Calculated properties

| compound | system | method | remark | oxygen 1s core-level binding energy minus its mean value in the film without defects [eV] |
|---|---|---|---|---|
| InGaZnO₄ in the amorphous state | O atom (neighbours Ga at 1.87 Å (which has 4 O), Zn at 1.94 Å (5 O), Zn at 2.07 Å (4 O)), pristine, quenched model 5 | r2SCAN ΔSCF | not checked against measurements; a learned potential made the glass | -0.72 |